DFT results

crystal & case & method & remark & maximum displacement magnitude u_max among sheet atoms [Å] & net spin magnetisation [μB] & m_opp,max within the PAW sphere [μB] & largest per-atom magnetic moment, absolute size within its PAW sphere [μB] \\
\hline
H₂S (one molecule) on free-standing 1H-MoS₂ monolayer with a ring pore of three Mo and three S columns & dissociated and chemisorbed & r2SCAN+rVV10 & one such state, which may not be the lowest & 0.44 & 0.00 & 1.58 & 1.58 \\